Simulation summary

Within r2SCAN on r2SCAN+rVV10 geometries, a surface Ti atom (bonded to 5 N, and to N of the adsorbate; 0.1 Å below the adsorbate-free surface's top heavy atom) beside intact adsorbed BuNH2 on pristine TiN(100) (adsorbate coverage of 0.86 per nm²) is found to have a ground-state q_Bader(Ti) of 1.87 e and a Bader charge on Ti in the core-hole state, including the charge of the hole of 1.49 e.

Within r2SCAN on r2SCAN+rVV10 geometries, a surface Ti atom (bonded to 8 Si, and to Cl and Ta of the adsorbate; level with the adsorbate-free surface's top heavy atom; one of 2 alike) beside intact adsorbed TaCl5 on bare, unpassivated (001) surface of the C54 polymorph of TiSi2 (adsorbate coverage of 0.64 per nm²) (remark: the thin slab distorts; the surface is metastable, as it has a lower form; at best metastable, as a reacted form is lower) is found to have a ground-state q_Bader(Ti) of 1.34 e and a Bader charge on Ti in the core-hole state, including the charge of the hole of 0.93 e.

A Ti atom (bonded to 2 O at 1.91 to 1.94 Å and 5 N at 2.11 to 2.62 Å; 0.4 Å outside the electrode's outer plane) in a stack of amorphous HfO2 layer between (001)-oriented TiN electrodes with an additional 5.2 oxygen atoms per square nanometre was studied in DFT (r2SCAN) (remark: one small model of the interface; the stack has a lower, rebuilt form), where its q_Bader(Ti) in the ground state equals 2.09 e.